With PET-MAD-S 1.6 (machine-learned potential), we obtain for B$_3$PAsSb [P3m1] (at 8 GPa) (remark: without LO-TO splitting) a highest zone-center phonon of 838 cm⁻¹.
Calculations on CuMgKS$_2$ [P2/c] with r2SCAN (remark: without LO-TO splitting) yield a highest zone-center phonon of 415 cm⁻¹.
With r2SCAN, we obtain for In$_2$AgLiS$_4$ [I$\bar{4}$] (remark: without LO-TO splitting) a highest zone-center phonon of 351 cm⁻¹.
Calculations on AlInO$_3$ [R3m] (+0.5% uniaxial strain along [11-20]) with r2SCAN (remark: without LO-TO splitting) yield a highest zone-center phonon of 671 cm⁻¹.